Simulation summary

Sc$_{4}$Ir$_{2}$Si, (0001) surface slab, roughly 15 angstroms thick, using the ordered phase's crystallographic axes, outermost scandium atoms replaced by titanium by GGA-PBEsol => work function Φ 3.22 eV
(001) NiGe surface in P4/nmm, no. 129, thickness t = 4.8 Å by GGA-PBEsol (remark: doubtful: the k-mesh, or the interpolation on it, may be too coarse) => work function Φ 4.54 eV
(101) V$_{4}$SiSb$_{2}$ surface in I4/mcm, no. 140, thickness t = 4.2 Å by GGA-PBEsol => work function Φ 4.51 eV
Ti4Mo in I4/m, (100) surface, 10.7 Å film by r2SCAN meta-GGA => work function Φ 3.75 eV
CrCo$_{3}$, (0001) surface slab, thickness ≈ 8 Å by r2SCAN meta-GGA (remark: doubtful: the cells may be in different spin or electronic states, so their differences needn't come from the stated change) => work function Φ 5.06 eV
(010) Sc$_{2}$NiAs surface in Amm2, no. 38, thickness t = 3.7 Å by HSE06 hybrid DFT => work function Φ 3.33 eV
(11$\bar{2}$0) TiCuAl$_{2}$ surface in R$\bar{3}$m, no. 166, thickness t = 7.1 Å by r2SCAN+D3(BJ) => work function Φ 3.96 eV
(101) V$_{5}$GaGe$_{2}$ surface in I4/mcm, no. 140, thickness t = 8.5 Å by r2SCAN meta-GGA => work function Φ 4.40 eV
(001) RhPt$_{2}$Bi$_{4}$ surface in C2/m, no. 12, thickness t = 6.1 Å by MS1 => work function Φ 3.99 eV
(100) SrPdP surface in I4$_{1}$md, no. 109, thickness t = 6.3 Å by r2SCAN meta-GGA => work function Φ 3.57 eV
(110) ZrBi surface in P4/nmm, no. 129, thickness t = 11.2 Å by r2SCAN meta-GGA => work function Φ 4.12 eV
(010) In$_{3}$B$_{2}$PAs$_{4}$ surface in Imm2, no. 44, thickness t = 7.6 Å by GGA-PBEsol (remark: doubtful) => work function Φ 4.51 eV